Computed values

| formula | space group | system | theory | remark | result |
|---|---|---|---|---|---|
| CsRbAu2 | No. 38 | (110) surface plane, 12.1 Å film | r²SCAN | - | calculated minimum direct energy gap 0.870 eV |
| MgTi2Mo | No. 123 | (110) surface plane, 6.8 Å film | optPBE-vdW | - | WF 4.31 eV |
| Hf3TiC2N2 | No. 123 | neutral antisite C on the N sublattice, 32-atom cell, from the pure elements | GGA-PBEsol | - | defect formation energy 1.77 eV |
| Ti2FeCoSb2 | No. 122 | (110) surface plane, 8.3 Å film | GGA-PBEsol | - | net magnetization 0.16 Bohr magnetons per atom |
| TiSi3O8 | Pmmm | neutral O vacancy (site 2 of 4), 36-atom cell, from the pure elements | MS-B86bl | doubtful: it includes the strain energy of another functional's geometry | defect formation energy 5.76 eV |
| CuAsO4 | No. 15 | neutral antisite Cu on the As sublattice, 36-atom cell, from the pure elements | r2SCAN+D4 | - | defect formation energy 6.33 eV |
| Sr2AuN | No. 11 | (010) surface plane, 7.8 Å film | HSE | doubtful: the gap is so narrow that the bands may be crossed or inverted | calculated band-gap energy 0.04 eV |
| SnTiO3 | No. 2 | substitutional vanadium on the Ti site, 1 in 6 | r²SCAN | - | net spin magnetic moment per cell 1 μB; largest atomic spin magnetic moment 0.807 μB |
| FeTa2S6 | No. 12 | - | HSE | - | largest atomic spin magnetic moment 2.529 μB |
| NaTi5Se8 | No. 12 | neutral Ti vacancy (site 3 of 3), 28-atom cell, from the pure elements | GGA-PBEsol | - | defect formation energy 2.60 eV |
| Ga2AlN3 | P31m | In substituting for Ga (site 1 of 2), 1 in 12 | PET-OMat-S (machine-learned potential) | - | ΔE_sub 1.60 eV |
| PtTe | P63/mmc | (10-10) surface, 7.3 Å film | GGA-PBEsol | - | WF 4.59 eV |
| PtCu3 | I4/mmm | (100) surface, 3.7 Å film | r2SCAN+SOC | - | WF 4.89 eV |
| K3AlO3 | C2/m | Cd substituting for Al, 1 in 4 | r2SCAN+rVV10 | - | ΔE_sub 7.21 eV |
| BaSr | - | (10-10) thin film, about 11 Å thick, with Eu for the outermost Ba | HSEsol | - | calculated band-gap energy 0.00 eV |
| Pt2Cu3 | No. 84 | - | MEAM (force field) | - | Hill shear modulus 48.30 GPa; E_Hill 132.6 GPa; C11 222.6 GPa; C12 136.2 GPa; C13 156.4 GPa; C33 226.4 GPa |